1. aqueous H2O2 with HF oxidizing the Ge-Ge bond of the germanium model cluster Ge(GeH3)2(OH)-GeH3, alternative pathway (not the lowest found), one-step oxidation, +3 explicit H2O, 1 M etchant preassociated: ωB97M-V/C-PCM//B3LYP-D4 (remark: this method missed its lab check; probably too high, as this functional overestimates saddles with a long O-O bond; ωB97M-V's barriers for Ge and SiGe are far above those from measured etch rates) Gibbs energy barrier at 25 °C (largest rise from the reactants or any minimum reached first) 153.1 kJ/mol
2. gaseous IrH(CH3O)(EtCp)(CO): ωB97X-D3(BJ) dipole moment 3.51 D
3. amorphous oxide with a metal composition of In:Ga:Zn = 5:1:3, Zn atom (bonded to 4 O at 1.90 to 2.09 Å), defect-free quenched configuration #6: r2SCAN with semicore states (remark: such values missed their lab check; a learned potential made the glass) quadrupole coupling C_Q of ⁶⁷Zn 28.5 MHz
4. Cl-terminated Ge(001)-(2×1) except at the reaction site, reaction GeCl4(g) → GeCl3* + Cl* (dissociative adsorption) at the two atoms of one dimer (bare Ge and bare Ge), cell cross-section 2.56 nm² parallel to the surface: rev-vdW-DF2//r2SCAN+rVV10 (remark: not checked against measurements) adsorption energy before reaction (negative if bound) -0.61 eV, reaction energy (from the separated reactants to the product) -1.48 eV
5. siloxane-reconstructed bare α-quartz SiO2(0001) after addition of HCl at 3.5 nm⁻², recoil ejection of OH from the surface, 6.983 eV center-of-mass recoil of OH along the outward normal, with its O atom 0.72 Å below the highest atom and 1 O-Si bond to the substrate, cell area 1.44 nm², T = 0 K, one trajectory: r2SCAN molecular dynamics rise of the OH (at 6.38 fs) 0.53 Å, rise of the OH (at 14.39 fs) 1.05 Å, rise of the OH (at 24.89 fs) 1.52 Å, rise of the OH (at 41.39 fs) 2.03 Å, rise of the OH (at 62.39 fs) 2.51 Å
6. amorphous oxide with a metal composition of In:Ga:Zn = 4:1:1, O atom (bonded to 3 In and 1 Ga at 1.93 to 2.28 Å), defect-free quenched configuration #6: r2SCAN with semicore states (remark: such values missed their lab check; a learned potential made the glass; the sign means little, as η is near 1) quadrupole coupling C_Q of ¹⁷O 2.22 MHz
7. O2(ads) on bare α-phase Al2O3(1-102), intact molecule, surface coverage 0.82 nm^-2: ωB97M-V//r2SCAN+rVV10 (remark: not checked against measurements) adsorption energy (negative if bound) -0.28 eV
8. oxidative attack of aqueous HO2⁻ on the Ge–Si bond of the Ge(SiH3)(OH)2–SiH3 cluster model of SiGe, 2 additional explicit water molecules, 1 M etchant, stepwise oxidation: r2SCAN-D4/SMD//B3LYP-D4 (remark: this method missed its lab check; ωB97M-V's barriers for Ge and SiGe are far above those from measured etch rates) Gibbs energy barrier at 25 °C (largest rise from the reactants or any minimum reached first, even off the path) 25.9 kJ/mol, log10 of the Eyring rate per bond in s⁻¹ (25 °C, 1 mol/L of etchant) 8.3
9. bare Si(001)-(2×1) surface with rebonded SB steps, reaction C2H2(g) → C2H2* (addition to dangling bonds; one C atom bonds to each site) at two neighbouring rebonded atoms at a step's foot (bare Si and bare Si), cell cross-section 4.73 nm² parallel to the surface: rev-vdW-DF2//r2SCAN+rVV10 (remark: not checked against measurements; a structure isn't fully relaxed; its electronic state is in doubt; the steps were kept buckled, though a level form with spins is lower in some methods; the surface has already gained unpaired spins) adsorption energy before reaction (negative if bound) -2.81 eV
10. Re (P63/mmc, #194), free-standing 2.9 nm thick (0001) film, 13-layer slab at 300 K, current in the [1-100] direction: PBEsol + non-self-consistent spin-orbit coupling on rescaled r2SCAN geometries (remark: not checked against measurements; a lower magnetic state may have been missed) ballistic conductance per width (Fermi level shifted by -0.2 eV) 43.2 G₀/nm, ballistic conductance per width (Fermi level shifted by -0.1 eV) 41.0 G₀/nm, ballistic conductance per width (Fermi level shifted by +0.1 eV) 36.7 G₀/nm, ballistic conductance per width (Fermi level shifted by +0.2 eV) 35.7 G₀/nm
11. SiC (P63mc, #186), Ta on Si's site at the C core of the Frank partial of vacancy type, 4H, 1/4[0001] Burgers vector, ⟨11-20⟩ line, (0001) fault, lowest core configuration found, one defect per 12.3 Å of dislocation line: DFT (r2SCAN) distance from Ta to its nearest atom (in the bulk, charge +1) 2.02 Å, Löwdin charge of Ta (in the bulk, charge +1) 1.27 e
12. atomic H adsorbed on Al/Ni-terminated NiAl(110) precovered with 5.3 Al(CH3) per nm², 0.94 nm² cell: RPBE//rev-vdW-DF2 (remark: the same calculation in rev-vdW-DF2 missed its lab check on clean surfaces) formation energy (against H2(g)) -0.06 eV, change in adsorption energy from the clean surface (positive if weaker) 0.12 eV
13. amorphous oxide with a metal composition of In:Ga:Zn = 3:1:1, O atom (bonded to 2 In and 1 Ga; 3.58 Å from the defect) at an O vacancy (charge +2; the missing O was bonded to 3 In and 1 Zn; nearest metals Zn at 2.1 Å, In at 2.3 Å, In at 2.4 Å, In at 2.6 Å and Ga at 3.8 Å): DFT (r2SCAN) (remark: such values missed their lab check; a learned potential made the glass) quadrupole coupling C_Q of ¹⁷O 5.15 MHz, field-gradient asymmetry η 0.69
14. reaction in water in which HF, acting with HCl, cleaves the Si–N bond of a Si(CH3)(NH2)2-NHSiH3 cluster used to model SiCN, extra explicit H2O: 3, etchant: 1 mol/L, preassociated, mechanism: associative: PBE0-D3(BJ)/SMD//B3LYP-D4 (remark: this method missed its lab check; no saddle was found, so a constrained structure stands in for it) Gibbs energy of the fourth transition state relative to the separated reactants (Si-N breaks, 25 °C) -68.1 kJ/mol
15. gaseous SiH2(PH3), name: dihydrido(phosphine)silicon: PBE0-D3(BJ)//ωB97X-D3(BJ) (remark: not checked against measurements) adiabatic electron affinity (the anion is in loosely held pieces) 0.23 eV, anion vertical detachment energy (the anion is in loosely held pieces) 1.36 eV
16. post-reaction complex for the gas-phase ligand metathesis BCl2CH3 + Al(CH3)3 → BCl(CH3)2 + Al(CH3)2Cl, 2S+1 = 1: PW6B95-D3(BJ)//ωB97X-D3(BJ) (remark: not checked against measurements) enthalpy at 298 K relative to the separated reactants -152.0 kJ/mol
17. Ta2N (P-3m1, #164), free-standing 0.46 nm diameter [0001] nanowire, 6 atoms per unit cell, composition Ta4N2, T = 300 K, transport along the wire axis: DFT (r2SCAN) (remark: not checked against measurements; magnetic here, unlike the bulk, perhaps spuriously; another spin state competes) ballistic conductance 1.52 G₀, ballistic conductance per cross-sectional area 0.720 ×10¹⁵ S/m², ratio to the bulk's ballistic conductance per area 0.779, ratio to the bulk's conductivity (at the same constant relaxation time) 0.529, share of the ballistic conductance in the majority spin channel 67 %
18. Ni(C2H5)Cl on the Al-terminated (10-11) surface of Ni2Al3: rev-vdW-DF2 shortest bond from adsorbate Ni to surface Al 2.34 Å, shortest bond from adsorbate C to surface Al 2.08 Å, shortest bond from adsorbate Cl to surface Al 2.33 Å, Ni-C bond length within the adsorbate 2.30 Å, longest C-H bond length within the adsorbate 1.13 Å, C-C bond length within the adsorbate 1.53 Å
19. otherwise bare InP(110), reaction H2(g) + CH3* → H* + CH4(g) (exchange with a surface group; the molecule's H atom bonds to the surface group's C atom, and the rest of the molecule stays on the surface) at a surface In atom, adjacent P-H group, surface supercell of 1.47 nm²: r2SCAN+rVV10 zero-point correction to the activation barrier (from the adsorbed state) 0.00 eV, zero-point correction to the transition-state energy (relative to the separated reactants) 0.06 eV, zero-point correction to the adsorption energy before reaction 0.06 eV, zero-point correction to the reaction energy (from the separated reactants to the separated products) 0.14 eV
20. solid Pt(C8H11O2)2 (C8H11O2 has SMILES CC(=O)C1=C([O-])CCCC1), molecular crystal, space group Pbca, 4 formula units per primitive cell, hypothetical packing copied from the Pd analogue: rev-vdW-DF2 density 2.138 g/cm³, shortest lattice constant 6.664 Å, middle lattice constant 13.830 Å, longest lattice constant 15.956 Å
21. amorphous oxide with a metal composition of In:Ga:Zn = 2:3:1, O atom (neighbours Ga at 1.87 Å (which has 4 O), Ga at 1.93 Å (4 O), Ga at 1.94 Å (5 O); 2.69 Å from the defect) at an O vacancy (charge +2; the missing O was bonded to 1 In, 2 Ga and 1 Zn; nearest metals Zn at 2.2 Å, Ga at 2.3 Å, Ga at 2.3 Å, In at 2.5 Å and Ga at 3.3 Å), smeared by 1 eV, energy axis anchored to the peak position measured for ZnO: LAK with a full core hole on r2SCAN geometries (remark: not checked against measurements; a learned potential made the glass; includes a lasting rearrangement of the glass) peak cross-section of the O K-edge absorption (1st of 3 peaks) 1.21 Mb, peak cross-section of the O K-edge absorption (2nd of 3 peaks) 0.94 Mb, peak cross-section of the O K-edge absorption (3rd of 3 peaks) 0.39 Mb
22. bare Al(111), O atom (in C4O4W; bonded to C; one of 4 alike) of the adsorbed product of the step W(CO)5* → W(CO)4* + CO* (earlier: W(CO)6 dissociates at its bond to CO), coverage 0.91 per nm²: r2SCAN on r2SCAN+rVV10 geometries (remark: the product may have lower forms) Bader charge of O (ground state) -1.14 e, range of the initial-state O 1s shifts over the like atoms (highest less lowest) 0.27 eV
23. fourth transition state in the aqueous cleavage of the Sn-O bond of SnF3-OSi(OH)3 (a cluster model of a silicate of Sn) by HF2⁻, 3 further explicit waters, etchant at 1 mol/L, a path on which the metal first binds the new group; at this point: Sn-O breaks: ωB97M-V/SMD//B3LYP-D4 Sn-O Wiberg bond order (bond to the leaving group) 0.14, intrinsic atomic orbital charge on the central Sn 2.12 e, intrinsic atomic orbital charge on the leaving O -0.89 e
24. out-diffusion of H at the tetragonal MoSi2(110) surface terminated by both Mo and Si, hydrogen overlayer of 9.3 atoms/nm² (5 per cell), most loosely bound atom migrating from its most stable interstitial site in the top 2.15 Å to its most stable adsorption site, others left adsorbed: BEEF-vdW on rescaled rev-vdW-DF2 geometries (remark: not checked against measurements) overall barrier (without zero-point energy) 0.24 eV